Calculated properties

Ru₅Rh (No. 8); r2SCAN meta-GGA; EFG Vzz (Rh) -0.92 ×10²¹ V/m²; Rh quadrupolar asymmetry parameter ηQ 0.47
Rh₃IrCu (No. 2); r2SCAN meta-GGA; EFG Vzz (Cu) -0.64 ×10²¹ V/m²; Cu quadrupolar asymmetry parameter ηQ 0.24; absolute value of eQV_zz/h at the copper nucleus 3.40 MHz; frequency of the uppermost Cu NQR line 1.72 MHz
Pb2AcUS6 (R3); r²SCAN+rVV10; EFG Vzz (Ac) 12.6 ×10²¹ V/m²; Ac quadrupolar asymmetry parameter ηQ 0.00
Ta₄GaP (No. 124); r2SCAN meta-GGA; EFG Vzz (Ta) 11.2 ×10²¹ V/m²; Ta quadrupolar asymmetry parameter ηQ 0.75; absolute value of eQV_zz/h at the tantalum nucleus 859 MHz; frequency of the uppermost Ta NQR line 173 MHz; EFG Vzz (Ga) 7.14 ×10²¹ V/m²; Ga quadrupolar asymmetry parameter ηQ 0.00
LiAgF₄ (No. 15); r2SCAN meta-GGA; EFG Vzz (Li) -0.043 ×10²¹ V/m²; Li quadrupolar asymmetry parameter ηQ 0.87; absolute value of eQV_zz/h at the lithium nucleus 0.041 MHz; frequency of the uppermost Li NQR line 0.023 MHz; EFG Vzz (Ag) -22.7 ×10²¹ V/m²; Ag quadrupolar asymmetry parameter ηQ 0.15
ErCu₄Al₈ (No. 139); r2SCAN meta-GGA; EFG Vzz (Cu) -2.13 ×10²¹ V/m²; Cu quadrupolar asymmetry parameter ηQ 0.58; absolute value of eQV_zz/h at the copper nucleus 11.3 MHz; frequency of the uppermost Cu NQR line 5.97 MHz
LiCo₂O₄ (No. 10); r²SCAN+U; EFG Vzz (Li) 0.053 ×10²¹ V/m²; Li quadrupolar asymmetry parameter ηQ 0.53; absolute value of eQV_zz/h at the lithium nucleus 0.052 MHz; frequency of the uppermost Li NQR line 0.027 MHz
Cs₄K₃NaBr₈ (No. 166); r²SCAN+rVV10; EFG Vzz (K) 0.80 ×10²¹ V/m²; K quadrupolar asymmetry parameter ηQ 0.39; absolute value of eQV_zz/h at the potassium nucleus 1.16 MHz; frequency of the uppermost K NQR line 0.595 MHz; EFG Vzz (Na) 0.153 ×10²¹ V/m²; Na quadrupolar asymmetry parameter ηQ 0.00
BaAg2ZnGa (Imm2); r2SCAN meta-GGA; EFG Vzz (Ba) -1.01 ×10²¹ V/m²; Ba quadrupolar asymmetry parameter ηQ 0.22; absolute value of eQV_zz/h at the barium nucleus 5.79 MHz; frequency of the uppermost Ba NQR line 2.92 MHz; EFG Vzz (Zn) 2.21 ×10²¹ V/m²; Zn quadrupolar asymmetry parameter ηQ 0.41
VWCr₂ (No. 123); r2SCAN meta-GGA; EFG Vzz (Cr) -0.91 ×10²¹ V/m²; Cr quadrupolar asymmetry parameter ηQ 0.78; absolute value of eQV_zz/h at the chromium nucleus 3.29 MHz; frequency of the uppermost Cr NQR line 1.80 MHz
Cs₂IrAgH₆ (No. 164); r2SCAN meta-GGA; EFG Vzz (H) 1.17 ×10²¹ V/m²; H quadrupolar asymmetry parameter ηQ 0.04; absolute value of eQV_zz/h at the hydrogen nucleus 0.081 MHz; frequency of the uppermost H NQR line 0.062 MHz
MnFe₃(PO₄)₄ (No. 7); r²SCAN+U; EFG Vzz (Mn) 3.11 ×10²¹ V/m²; Mn quadrupolar asymmetry parameter ηQ 0.54; absolute value of eQV_zz/h at the manganese nucleus 24.8 MHz; frequency of the uppermost Mn NQR line 7.08 MHz